Simulation summary

Crystal & Symmetry & Method & Result \\
\hline
Cr$_{8}$GaMg & P$\bar{1}$ & DFT (r2SCAN) & density of electronic states g(E) within roughly 0.4 eV on either side of the Fermi level 0.730 states/eV per atom; max. Γ phonon freq. (computed cell) 409.9 cm^-1; mixing enthalpy with respect to I4/m Cr$_{4}$Mg and I4/m Cr$_{4}$Ga -5.035 meV/atom \\
CsSSe$_{2}$V & P$\bar{1}$ & WC & density of electronic states g(E) within roughly 0.4 eV on either side of the Fermi level 0.340 states/eV per atom; spin polarization near the Fermi level 4.51 %; maximum local spin moment 0.783 μB \\
Cu$_{2}$Si$_{2}$Sr & Fmmm & DFT (PBEsol) & density of electronic states g(E) within roughly 0.4 eV on either side of the Fermi level 0.333 states/eV per atom; VRH shear modulus G 61.70 GPa; aggregate Young's modulus Y (VRH) 152.1 GPa; VRH Poisson's ratio 0.232; longitudinal acoustic velocity (polycrystalline average) 5.761 km s⁻¹; polycrystalline shear wave velocity 3.402 km s⁻¹ \\
Ca$_{2}$Pt$_{3}$Zn & R$\bar{3}$m & TM & density of electronic states g(E) within roughly 0.4 eV on either side of the Fermi level 0.374 states/eV per atom \\
Ba$_{3}$Ga$_{2}$Pd$_{3}$SiZn$_{3}$ & Cm & hybrid DFT (HSE06) & density of electronic states g(E) within roughly 0.4 eV on either side of the Fermi level 0.462 states/eV per atom \\
Ag4InGaO8 & I-4 & DFT (PBEsol) & density of electronic states g(E) within roughly 0.4 eV on either side of the Fermi level 0.468 states/eV per atom; max. Γ phonon freq. (computed cell) 548.7 cm^-1 \\
Mo2IrNi & Pmmm & DFT-LDA & density of electronic states g(E) within roughly 0.4 eV on either side of the Fermi level 0.788 states/eV per atom \\
BaIn$_{3}$LaZn & P3m1 & HSE12 & density of electronic states g(E) within roughly 0.4 eV on either side of the Fermi level 0.237 states/eV per atom; VRH shear modulus G 30.44 GPa; aggregate Young's modulus Y (VRH) 71.88 GPa; max. Γ phonon freq. (computed cell) 159.3 cm^-1; VRH Poisson's ratio 0.181; longitudinal acoustic velocity (polycrystalline average) 3.507 km s⁻¹ \\